The band of the umbrella of CH3 bonded to Si (2 modes per cell) at the reacting site before the step O-H* + SiMe3(NMe2) → O-SiMe3* + HNMe2 on α-cristobalite SiO<sub>2</sub>(101) surface with 2.4 trimethylsiloxy and 2.4 OH groups per nm² (A<sub>cell</sub> = 1.6 nm²) was studied in PBEsol (remark: such values missed their lab check in r2SCAN+rVV10; one of several forms of this termination), where its mean harmonic wavenumber weighted by IR intensity equals 1208 1/cm.